Simulation summary

compound & symmetry & method & result \\
\hline
Ba$_3$ScO & Pm-3m & r²SCAN & density ρ 4.484 g/cm^3; nearest-neighbor distance averaged over all atoms 3.029 angstrom; lattice parameter a 5.595 angstrom; mean distance between the scandium site and the 12 closest atoms 3.956 angstrom \\
Li3AgY4Se8 & P-3m1 & GGA-PBEsol & density ρ 5.131 g/cm^3; nearest-neighbor distance averaged over all atoms 2.818 angstrom; lattice parameter a 7.935 angstrom; lattice constant c 6.623 angstrom; mean distance between the yttrium site and the 6 closest atoms 2.837 angstrom \\